Task: estimate the r2SCAN result for TiAu2Zn [Fm-3m].
Answer: mass density 12.99 g/cm^3, formation energy ΔE<sub>cp</sub> relative to the most competing phases 15 meV per atom, cohesive energy (E<sub>coh</sub>) 3.63 eV/atom and DOS at the Fermi level 0.51 per eV per atom

Q: What does r2SCAN give for BiAl(BO3)2 [R-3c, rhombohedral]?
A: The cell volume per atom is 10.2 Å3/atom.

Task: estimate the r²SCAN+rVV10 result for Pb<sub>2</sub>SnBr<sub>6</sub> [I4/mmm].
Answer: frequency of the lowest Γ-point optical mode -41 cm-1 and max. Gamma-point phonon frequency (incl. LO/TO splitting) 145 cm-1

Task: estimate the r2SCAN result for YbCu4In [F-43m].
Answer: calculated bandgap 0.00 eV
In the lab, it shows a band gap of 0 eV (C15b (AuBe5 type), a metal, no gap).

Q: What does r2SCAN give for LiPSe2 [Pm]?
A: The formation energy is -0.57 eV/atom.

Q: What does PBEsol, quasi-harmonic to first order give for ZrTcSi [P-62m]?
A: The direction-averaged linear CTE at 300 K from PBEsol is 6.2 ppm/K, the average α<sub>L</sub> (PBEsol, 300–1000 K) is 6.8 ppm/K and the average Grüneisen parameter at 300 K (PBEsol) is 1.62.

Task: estimate the phonons alone in PBEsol, at 300 K result for LiNiAl<sub>2</sub> [Fm-3m].
Answer: electron mean free path λ (300 K) 21.5 nm

Q: What does r2SCAN give for MnPdAs<sub>2</sub> [P-3m1]?
A: The v<sub>F</sub> (rms) is 5.72 10⁵ m/s.

Q: What does r2SCAN give for scheelite-type barium tungstate [I4<sub>1</sub>/a]?
A: The magnetic moment is 0.00 μ_B/atom.

Task: estimate the r2SCAN result for UCoC<sub>2</sub> [Amm2].
Answer: formation energy -0.17 eV/atom

Q: What does r²SCAN+rVV10 give for KNaBi<sub>2</sub> [P2<sub>1</sub>/c]?
A: The magnetic moment is 0.00 μ_B/atom.

Task: estimate the r²SCAN+rVV10 result for Cs<sub>2</sub>AgAlI<sub>6</sub> [Fm-3m].
Answer: mass density 5.03 g/cm^3, formation energy ΔE<sub>cp</sub> relative to the most competing phases 70 meV per atom and cohesive energy (E<sub>coh</sub>) 2.78 eV/atom